Sr2LuWO6 [C2/m] by r²SCAN → lattice constant a 9.938 Å, lattice constant b 5.764 Å, lattice constant c 5.809 Å, density 7.701 g/cm³, mean distance to the nearest neighbour 2.099 Å, β of the conventional cell 125.3 °
TaTi3Si4 [Pm] by LDA → calculated band gap 0.00 eV
CuAu-ordered CuAlSe2 by SCAN+rVV10 → formation energy -0.70 eV per atom
Sr4N2HCl [R-3m] by r²SCAN → volume 21.4 Å³ per atom
TiTaSb [I4/mmm] by SevenNet-0 (machine-learned potential) → elastic constant C11 89.82 GPa, elastic constant C12 89.63 GPa, elastic constant C13 98.77 GPa, elastic constant C33 224.4 GPa, elastic constant C44 -4.70 GPa
ordered Mg0.25Hg0.25Zn0.5S [R3m], +1.2% (0001) biaxial strain by r²SCAN → lowest optical phonon at the zone centre (negative if imaginary) 29.85 cm⁻¹
Rb3TeH [Pm-3m] by r²SCAN → calculated smallest direct gap 3.207 eV
ordered Cd0.75Hg0.25S [P-43m] by HSE06 → volume 25.6 Å³ per atom
KTaF6 [Fm-3m] by r²SCAN → lowest optical phonon at the zone centre (negative if imaginary) -27.96 cm⁻¹
Li2MgI4 [C2/m] by HSE06 (remark: without LO-TO splitting) → highest zone-center phonon 314 cm⁻¹
Ba2STe [R3m] by WC (remark: doubtful: it includes the strain energy of another functional's geometry) → energy relative to the R-3m structure 51.27 meV/atom
CdInPS [R3m] by LMBJ → calculated smallest direct gap 1.873 eV